Relaxed structures from a DFT study of an ordered monolayer of the carboxylic acid C13H26O2 (R-COOH → RCOO* + H*, R = dodecyl, H* on a surface anion) on bare MgO(100)

They can include metastable forms, forms that only their symmetry keeps from distorting, and reference structures, such as a clean host or a free molecule. Many lattices were held, and may come from another functional. Learned potentials proposed many of the starting structures, and made any amorphous part.

A slab (26 C, 52 H, 21 Mg and 25 O atoms), relaxed in rev-vdW-DF2 with the first 14 atoms held:
124
Lattice="-8.8991 2.9664 0 -2.9664 -5.9328 0 0 0 42" pbc="T T F"
O -4.468 -4.457 1
Mg -8.917 -2.973 1.04
Mg -5.951 -2.973 1.04
Mg -2.985 -2.973 1.04
O -10.401 -1.491 1
O -7.435 -1.491 1
O -4.468 -1.491 1
O -1.502 -1.491 1
Mg -8.917 -0.007 1.04
Mg -5.951 -0.007 1.04
Mg -2.985 -0.007 1.04
Mg -0.018 -0.007 1.04
O -7.435 1.476 1
O -4.468 1.476 1
Mg -4.458 -4.465 3.044
O -3.012 -2.999 3.144
Mg -7.435 -1.469 3.103
Mg -4.483 -1.493 3.15
O -2.964 0.027 3.144
O -0.037 0.012 3.15
O -8.89 -2.955 3.16
O -5.947 -2.982 3.196
Mg -10.407 -1.503 3.175
Mg -1.476 -1.481 3.15
O -8.915 -0.026 3.16
O -5.956 -0.027 3.156
Mg -7.449 1.462 3.173
Mg -4.471 1.481 3.165
Mg -8.993 -3.02 5.248
Mg -2.923 -2.931 5.225
O -4.447 -1.52 5.189
O -1.549 -1.45 5.198
Mg -3.034 -0.07 5.225
O -7.388 1.435 5.211
O -7.385 -4.441 5.263
O -10.434 -1.499 5.258
Mg -5.958 -2.958 5.4
O -7.525 -1.527 5.448
Mg -9.014 0.059 5.416
Mg -5.865 0.068 5.404
Mg -8.848 2.861 5.52
O -4.448 -4.481 5.628
H -7.363 -1.325 6.411
H -4.519 -4.37 6.608
O -5.655 -2.72 7.447
O -5.896 -0.481 7.403
O -8.889 0.224 7.428
O -8.817 2.485 7.53
C -5.4 -1.548 7.901
C -8.619 1.32 8.023
H -2.753 -0.474 8.177
H -6.071 1.985 8.747
H -3.954 0.676 8.816
C -3.452 -0.285 9.019
C -4.487 -1.415 9.099
H -3.993 -2.383 9.278
H -10.11 -2.704 9.412
C -7.989 1.236 9.401
H -3.898 -5.081 9.526
H -7.686 0.191 9.576
C -6.8 2.189 9.555
H -5.146 -1.224 9.968
H -8.763 1.486 10.152
H -5.125 -4.04 10.272
H -7.228 -2.942 10.295
C -2.646 -0.209 10.32
C -4.594 -5.003 10.383
H -2.127 -1.174 10.477
C -9.073 -3.89 10.907
H -2.082 -3.925 10.939
H -8.395 -1.845 11.044
H -5.689 1.02 11.003
C -7.963 -2.862 11.12
H -3.353 -0.106 11.167
C -3.802 -5.007 11.694
H -6.855 2.141 11.718
C -2.765 -3.889 11.812
H -3.274 -2.908 11.762
H -0.326 -0.051 11.809
H -5.449 -1.979 11.871
H -9.125 0.106 12.399
H -4.508 -4.937 12.546
H -6.781 -4.01 12.529
C -7.249 -3.008 12.464
H -6.662 -0.933 12.62
C -6.189 -1.932 12.693
H -10.334 -1.983 13.15
C -10.848 -1.003 13.104
H -1.43 -1.87 13.236
H -7.997 -2.967 13.28
H -3.697 -0.966 13.344
C -9.817 0.115 13.265
H -7.27 1.107 13.898
H -2.641 -3.951 13.969
C -5.442 -2.043 14.021
H -4.944 -3.03 14.083
H -4.909 0.05 14.132
C -4.405 -0.934 14.195
H -8.497 -0.98 14.585
C -9.01 0.001 14.56
H -8.484 2.098 14.715
H -1.895 0.079 14.78
C -7.978 1.113 14.75
H -6.166 -2.014 14.86
H -8.38 -3.849 15.421
H -9.706 -0.001 15.423
C -3.615 -1.017 15.5
H -6.059 -4.851 15.609
H -3.106 -1.998 15.558
C -2.582 0.1 15.649
H -6.697 0.004 16.091
C -7.193 0.992 16.058
H -3.01 -4.792 16.223
C -9.117 -3.837 16.242
H -9.588 -2.84 16.247
H -4.315 -0.986 16.359
C -1.764 0.005 16.937
H -7.901 1.004 16.908
H -1.25 -0.973 16.967
C -3.707 -4.801 17.078
H -4.203 -3.817 17.109
H -8.563 -3.952 17.187
H -2.452 0.016 17.804
H -3.108 -4.907 17.996

A slab (21 Mg and 21 O atoms), relaxed in rev-vdW-DF2 with the first 14 atoms held:
42
Lattice="-8.8991 2.9664 0 -2.9664 -5.9328 0 0 0 42" pbc="T T F"
O -4.468 -4.457 1
Mg -8.917 -2.973 1.04
Mg -5.951 -2.973 1.04
Mg -2.985 -2.973 1.04
O -10.401 -1.491 1
O -7.435 -1.491 1
O -4.468 -1.491 1
O -1.502 -1.491 1
Mg -8.917 -0.007 1.04
Mg -5.951 -0.007 1.04
Mg -2.985 -0.007 1.04
Mg -0.018 -0.007 1.04
O -7.435 1.476 1
O -4.468 1.476 1
Mg -4.468 -4.457 3.144
O -8.918 -2.974 3.145
O -5.951 -2.973 3.144
O -2.985 -2.973 3.145
Mg -10.401 -1.49 3.144
Mg -7.434 -1.49 3.144
Mg -4.468 -1.49 3.144
Mg -1.502 -1.49 3.145
O -8.917 -0.007 3.144
O -5.951 -0.007 3.144
O -2.985 -0.007 3.145
O -0.018 -0.007 3.145
Mg -7.434 1.476 3.145
Mg -4.468 1.476 3.144
Mg -8.917 -2.974 5.249
Mg -5.952 -2.973 5.248
Mg -2.985 -2.974 5.249
Mg -8.918 -0.008 5.248
Mg -5.951 -0.007 5.249
Mg -2.984 -0.008 5.249
Mg -0.018 -0.007 5.249
O -4.468 -4.457 5.287
O -10.4 -1.49 5.289
O -7.434 -1.491 5.286
O -4.468 -1.491 5.288
O -1.501 -1.49 5.287
O -7.434 1.476 5.289
O -4.467 1.476 5.289
